First-principles data

1. baddeleyite (zirconium oxide), Sr replacing Zr, charge -1, spin 1/2, about C1 symmetry, nucleus: Zr with 7 O at 2.03 to 2.32 Å, 3.92 Å from the atom with the most spin: DD-PBE0 on HSE06 geometries (remark: this charge is never the stable one; the isotropic part lacks core polarization) axial ⁹¹Zr hyperfine coupling b (A∥ = a + 2b) -3.89 MHz
2. bcc niobium metal, vacancy-mediated Sn diffusion on the Nb sublattice, path: the lowest for long-range travel: PBEsol (remark: a rival form or path lies close; an unconfirmed saddle; this method missed its lab check) migration volume (positive if pressure raises the barrier) 0.5 Å³